DFT results

Bi2RuAlO6 in P4/mmm by MACE-MPA-0 (machine-learned potential) → shear modulus (VRH average) 49.77 GPa, modulus of elasticity (Hill average) 136.9 GPa, elastic tensor component C11 266.2 GPa, elastic tensor component C12 137.8 GPa, elastic tensor component C13 143.1 GPa, elastic tensor component C33 260.1 GPa
K2TaSbO6 in Fm-3m by AM05 → shear modulus (VRH average) 122.0 GPa, modulus of elasticity (Hill average) 295.0 GPa, Poisson's ratio (Hill) 0.209, aggregate compressional wave velocity VP 7.331 km s⁻¹, transverse elastic wave velocity in the polycrystal 4.444 km s⁻¹
tetragonal ordered Mg0.5Zn0.5O in I-42d, No. 122 by PBE+D3(BJ) → shear modulus (VRH average) 41.53 GPa, modulus of elasticity (Hill average) 113.0 GPa, elastic tensor component C11 156.4 GPa, elastic tensor component C12 124.7 GPa, elastic tensor component C13 122.3 GPa
rutile TiO2 by GGA-PBEsol → shear modulus (VRH average) 112.1 GPa, modulus of elasticity (Hill average) 288.9 GPa, elastic tensor component C11 278.0 GPa, elastic tensor component C12 195.5 GPa, elastic tensor component C13 162.1 GPa [expt.: shear modulus = 112.4 GPa (rutile, 298 K, isotropic average), Young's modulus = 284.2 GPa (density 4250 kg/m3, read from graph), C11 = 273 GPa (rutile, single crystal, 293 K), C12 = 176 GPa (rutile, single crystal, 293 K), C13 = 149 GPa (rutile, single crystal, 293 K)]
KBaFe4As4 in C2/m by MACE-MPA-0 (machine-learned potential) → shear modulus (VRH average) 35.21 GPa, modulus of elasticity (Hill average) 93.88 GPa
tetragonal TiMoN in I-4m2, No. 119 by PET-MAD-S 1.6 (machine-learned potential) → shear modulus (VRH average) 112.9 GPa, modulus of elasticity (Hill average) 292.1 GPa, elastic tensor component C11 485.8 GPa, elastic tensor component C12 139.1 GPa, elastic tensor component C13 175.1 GPa, elastic tensor component C33 256.8 GPa
cubic Li3In in Fm-3m, No. 225 by MACE-MPA-0 (machine-learned potential) → shear modulus (VRH average) 15.78 GPa, modulus of elasticity (Hill average) 38.63 GPa, elastic tensor component C11 32.75 GPa, elastic tensor component C12 18.64 GPa, elastic tensor component C44 26.81 GPa, Poisson's ratio (Hill) 0.224
rhombohedral CuNbO3 in R-3c, No. 167 by SevenNet-0 (machine-learned potential) → shear modulus (VRH average) 55.59 GPa, modulus of elasticity (Hill average) 152.8 GPa, elastic tensor component C11 309.6 GPa, elastic tensor component C12 193.1 GPa, elastic tensor component C13 156.9 GPa, elastic tensor component C33 229.5 GPa